DFT results

At the r²SCAN+U level, copper nickel oxide (Cu$_{2}$NiO$_{3}$) [C2/m, #12] shows a magnetic moment of 0.00 μB/atom.
According to r²SCAN, zinc manganese telluride (Zn$_{3}$MnTe$_{4}$) [R3m, #160] has a magnetic moment of 0.00 μB/atom.
According to r²SCAN+rVV10, Cs$_{2}$GeBrF$_{5}$ [I4mm, #107] has a magnetic moment of 0.00 μB/atom.
According to r²SCAN, gadolinium nickel silicide (Gd$_{4}$Ni$_{4}$Si$_{7}$) [Cmcm, #63] (remark: the magnetic order is undecided) has a magnetic moment of 0.00 μB/atom.